DFT results

According to the study of a molecule's splitting in DFT (r2SCAN, on a path from the gas that only a learned potential relaxed), the (101̄4) surface plane of Sc₂MgO [R3̄m] (remark: on (10−14)) has a r2SCAN H₂(g) dissociative chemisorption barrier of 0 eV.
At the r²SCAN level, CaAl₃ [P6₃/mmc] shows a magnetic moment per atom of 0.00 μB per atom.
At the r²SCAN level, Mn₆Co₅Al [Cmmm] shows an average volume per atom of 12.1 Å3/atom.
At the GGA-PBEsol level, Hf₃₆CuSn₁₈P₁₇ [P3̄m1] shows a bulk elastic modulus of 122 GPa.